DFT results

Task: estimate the rev-vdW-DF2 result for the band of the antisymmetric Hf-Cl stretch of Cl bonded to Hf (one mode per cell) at the reacting site after the step O-H* + HfCl4 → O-HfCl3* + HCl on amorphous SiO2 with 4.1 OH per nm² (1.5 nm² cell) (remark: one small patch, and a learned potential made the glass; the product may have lower forms).
Answer: mean internuclear distance r of the bonds taking part in the stretch 2.396 Å

Q: What does r2SCAN with semicore states give for an In atom (bonded to 6 O at 2.13 to 2.29 Å) in amorphous mixed oxide of indium, gallium and zinc in the atomic proportions 1:1:2 (defect-free, quenched sample 8) (remark: such values missed their lab check, which had only other elements; a learned potential made the glass)?
A: The ¹¹⁵In NMR quadrupolar coupling parameter C_Q is 156 MHz.

Task: estimate the DFT (PBEsol) result for anti-site disordering in Al3Ru2 [I4/mmm, no. 139] (long-range order parameter 0.75, where 1 is ordered and 0 random, begun with parallel moments) (remark: relaxed without spin).
Answer: closest Ru···Ru contact 2.52 Å, d_min(Ru–Al) 2.40 Å and closest Al···Al contact 2.55 Å

Q: What does DFT (r2SCAN) give for Mn at the coincidence interface of Mo(110) with TiN(001) (one solute atom per 0.84 nm², matched at 12:10 surface cells, rotated by 26.2°, TiN strained by -1.9% and -4.1%) (remark: this method missed its lab check; an idealized interface, with no sites tried inside the TiN; the fracture surfaces are metastable)?
A: The Rice-Wang change in work of separation per solute atom, solute on the TiN fracture surface (negative if embrittling) is 2.16 eV and the areal change in work of separation caused by the solute (negative if embrittling), solute on the TiN fracture surface is 0.41 J m⁻².

Q: What does rev-vdW-DF2 give for the dissociation of HfBr4* into HfBr3* and Br* on the Si-terminated HfSi(210) surface (lattice parameters b < c < a) (remark: this method puts whole depositions too far uphill)?
A: The ΔE_r (each adsorbed species calculated separately) is -0.04 eV.

Q: What does LAK on r2SCAN geometries give for a Ga atom (neighbours O at 1.83, 1.87 and 1.92 Å; H at 1.65 Å; nearest metal Ga at 3.09 Å; 1.62 Å from the defect) at an O vacancy holding one H (charge -1; as H on metal; the missing O was bonded to 2 Ga and 2 Zn; nearest metals Ga at 1.6 Å, Ga at 2.1 Å, Zn at 2.4 Å, Zn at 3.3 Å and Zn at 3.4 Å) in amorphous Ga-Zn oxide (Ga:Zn = 2:1) (remark: such values missed their lab check; a learned potential made the glass; metals trap two of the electrons; includes a lasting rearrangement of the glass)?
A: The ⁷¹Ga quadrupole coupling C_Q (eQV_zz/h) is 12.9 MHz and the EFG asymmetry parameter η is 0.81.

Task: estimate the HSE06+D3(BJ) result for an O vacancy near the interface of amorphous HfO2 on monolayer WSe2 (6.3 Å into the amorphous HfO2 from interface 1, at a site bonded to 3 Hf) (remark: one site in one model; one charge is only metastable; the glass itself may hold the carrier; a nearby site is lower; a lower state of another sort isn't counted; includes a wider rearrangement of the stack; not converged with the cell's size; a lower structure may be missing; this method missed its lab check).
Answer: (+2/0) charge transition level above the VBM of amorphous HfO2 4.50 eV and E_CBM(a-HfO2) − ε(+2/0) 1.05 eV

Q: What does r2SCAN on HSE06 geometries give for the Cl–N complex (Cl_O–N_O) in monoclinic zirconia (charge +3, spin 1/2, on the O site with 3 Zr at a mean 2.09 Å and the O site with 3 Zr at a mean 2.09 Å, about C1 symmetry, nucleus: Zr with 6 O at 2.07 to 2.34 Å and 1 N at 2.26 Å, 2.26 Å from the atom with the most spin) (remark: the isotropic part lacks core polarization; in a test radical the isotropic part was over 25% off the all-electron value)?
A: The ⁹¹Zr dipolar hyperfine term T (A∥ = a_iso + 2T) is -0.80 MHz.

Q: What does r2SCAN+rVV10 give for the band of the N-C stretch of CH3 bonded to N (mixed with the C-C stretch of CH3 bonded to C; the lower in wavenumber of 2 such; 3 modes per cell) at the reacting site after the step O-H* + Hf(NEtMe)4 → O-Hf(NEtMe)3* + HNEtMe on OH/H-terminated Si(100)-(2×1) (one of each per dimer, all OH on the same side of the dimer row) (1.2 nm² cell) (remark: the product may have lower forms)?
A: The relative contribution of the named vibration to the band is 34 %.

Q: What does r2SCAN+rVV10 on r2SCAN geometries give for the recoil ejection of F from the surface of reconstructed OH-terminated amorphous InGaZnO4 after addition of HF at 0.9 per nm² (kick along the outward normal to the F atom, which has 1 F-Ga bond to the surface and lies 0.22 Å below the highest atom, 1.16 nm² cell at 0 K) (remark: not checked against measurements; a learned potential made the glass)?
A: The single-point removal energy of neutral F with no geometry optimization is 5.83 eV.

Q: What does ωB97M-V/SMD//B3LYP-D4 give for the aqueous cleavage of the Si-N bond of SiF2-NH in the ring SiF2NH(SiH2NH)3 (a cluster model of silicon nitride) by HF with H3O⁺ (3 further explicit waters, etchant at 1 mol/L, its parts already together, an alternative to the lowest path found, associative path) (remark: this method missed its lab check; ωB97M-V's Si-N barriers are far below those from measured etch rates)?
A: The largest free energy barrier at 25 °C measured from the reactants or any preceding minimum is 49.0 kJ mol⁻¹.

Task: estimate the hybrid DFT (HSE06) result for Ca on Al's site next to Ge on Al's site in wurtzite AlN [P63mc] (in its lowest form at each charge) (remark: not checked against measurements).
Answer: relaxation volume in charge state +1 with the Fermi level at the valence band maximum 12.5 Å3, charge-state +1 relaxation volume, Fermi level pinned to the conduction band edge 19.5 Å3, strain derivative of the defect formation energy, dE_f/dε, for biaxial tension in the (001) plane, q = +1, E_F at the VBM -173 meV/%, dE_f/dε for uniaxial stress ∥ [100] (ε > 0 in tension, q = +1, E_F = E_VBM, min. over orientations) -72 meV/% and formation energy change per unit tensile strain under [100] uniaxial stress, highest value over orientations, q = +1, E_F at the valence band maximum -55 meV/%

Task: estimate the r2SCAN+rVV10 result for the reaction Si-N + H2 → Si-H + H-N of one molecule with one Si-N bond in vitreous Hf2Si2O5N2 (lowest found in a search over such bonds) (remark: this method missed its lab check on reaction energies; a learned potential made the glass; the search is unsure in glasses with a metal).
Answer: net reaction energy E_rxn (reference: molecule in vacuum and empty glass matrix, negative values favorable) -1.25 eV

Task: estimate the B3LYP-D4/C-PCM with 12 explicit outer waters result for aqueous [Zr(C2H3O2)2(H2O)4]²⁺ (dodecahedral, singlet, ligand bound by 4 carboxyl O; ligand, in any protonation state: acetate).
Answer: mean Zr–O_carboxyl distance 2.258 Å, mean bond length ⟨Zr–O_w⟩ 2.191 Å, number of hydrogen bonds accepted from the solute by outer-shell water molecules 8 and number of hydrogen bonds accepted from outer-sphere water molecules 2

Q: What does finite-field PBEsol give for those unreacted N-H bonds that were held in place (19 per cell) around the step N-H* + Si(nPr)Cl3 → N-Si(nPr)Cl2* + HCl on (0001) surface of β-Si3N4 bearing 6.0 NH2 and 6.0 NH per square nanometer (1.5 nm² cell) (remark: not checked against measurements; the product may have lower forms; each bond is taken as a local mode)?
A: The sum of the infrared intensities of their stretching vibrations after the step, for light polarized along the surface normal is 161 km/mol.

Q: What does hybrid DFT (HSE06) give for a Ga atom (bonded to 4 O at 1.82 to 1.87 Å; 1.8 Å from the defect's centre; 2.5 Å into the amorphous InGaZnO4 from the interface) at an O vacancy (charge +2; 3.9 Å into the amorphous InGaZnO4 from the interface) in a stack of amorphous Al2O3/amorphous InGaZnO4 heterostructure (remark: one small model of the interface; includes a wider rearrangement of the stack; an unsure alignment)?
A: The IAO-derived net atomic charge q(Ga) in the ground state is 0.99 e.

Q: What does HSE06 (partly with r2SCAN force constants) + T-matrix and Boltzmann transport give for an Ir dopant on a C site (Ir_C) in 4H-silicon carbide (4H polytype, quasi-cubic (k) C site, charge -1, Ir relaxed off the site, no free-carrier scattering, 1e20 defects/cm³, averaged over directions) (remark: the same calculation in r2SCAN missed its lab check on dopants that give free carriers; the defect's scattering is probably a little low; from a small supercell, whose images affect the defect strongly)?
A: The lattice thermal conductivity at room temperature with a boundary scattering length of 20 nm is 23.5 W m-1 K-1, the lattice thermal conductivity at room temperature with a boundary scattering length of 100 nm is 45.3 W m-1 K-1 and the lattice thermal conductivity at room temperature with a boundary scattering length of 1000 nm is 65.2 W m-1 K-1.

Task: estimate the RPBE on r2SCAN geometries result for Sb diffusing by the vacancy mechanism in dititanium nitride (Ti2N) [P42/mnm, no. 136] (on Ti's site, paired with a vacancy of Ti) (remark: not checked against measurements; may not be converged with the cell's size; the host rearranges differently round the pair and the lone vacancy).
Answer: solute–vacancy binding energy (positive = attractive) 2.19 eV

Q: What does r2SCAN+rVV10 with HSE06 band edges give for Si on S's site in galena (PbS) [Fm-3m] (remark: such peaks were too low in GaN; this method missed its lab check on levels)?
A: The luminescence peak if a centre of charge -1 captures an electron radiatively is 0.47 eV.

Task: estimate the RPBE result for indium arsenide (InAs) [F-43m, no. 216] (in shear on (001) along [110], other stresses relaxed) (remark: the same calculation in r2SCAN missed its lab check).
Answer: ideal shear strength (ISS) taken as the first peak in true stress 6.29 GPa

Task: estimate the BEEF-vdW on rescaled rev-vdW-DF2 geometries result for Pd in place of one Rh atom 3.3 Å below the Si-terminated MnP-type RhSi(011) surface (axes b < a < c) (remark: the same calculation in rev-vdW-DF2 missed its lab check on pure metals).
Answer: substitution energy E_sub (Pd on the Rh site, elemental solid reference states) 0.50 eV

Q: What does r2SCAN with semicore states give for an O atom (bonded to 2 In, 1 Ga and 1 Zn at 1.89 to 2.31 Å) in amorphous mixed oxide of indium, gallium and zinc in the atomic proportions 2:1:3 (defect-free, quenched sample 4) (remark: such values missed their lab check; a learned potential made the glass)?
A: The ¹⁷O quadrupole coupling constant (C_Q) is 2.20 MHz.

Task: estimate the hybrid DFT (HSE06) result for Cd on Ge's site in diamond-cubic Ge [Fd-3m] (in its lowest form at each charge).
Answer: ΔE_f (q = -1, E_F = E_VBM) at a hydrostatic volume change ΔV/V_0 = -1.5% 79 meV, ΔE_f (q = -1, E_F = E_VBM) at a hydrostatic volume change ΔV/V_0 = +1.5% -79 meV, strain-induced change in formation energy of the defect in charge state -1 with the Fermi level at the valence band maximum, most favourable orientation, (001) biaxial strain of -2% -42 meV, strain-induced change in formation energy of the defect in charge state -1 with the Fermi level at the valence band maximum, most favourable orientation, (001) biaxial strain of +2% -397 meV, strain-induced shift in formation energy for the lowest-energy defect orientation, uniaxial stress along [110], -1% strain, q = -1, E_F = E_VBM -83 meV and strain-induced shift in formation energy for the lowest-energy defect orientation, uniaxial stress along [110], +1% strain, q = -1, E_F = E_VBM -102 meV

Task: estimate the DFT (r2SCAN) result for an O atom (bonded to 1 In and 2 Ga; 2.21 Å from the defect) at interstitial H (charge +1; as a hydroxyl; nearest metals Zn at 2.4 Å, Zn at 2.5 Å, In at 2.6 Å, Ga at 2.6 Å and Ga at 2.8 Å) in amorphous mixed oxide of indium, gallium and zinc in the atomic proportions 4:1:1 (remark: such values missed their lab check; a learned potential made the glass).
Answer: ¹⁷O quadrupole coupling constant (C_Q) 5.47 MHz and EFG asymmetry parameter η 0.75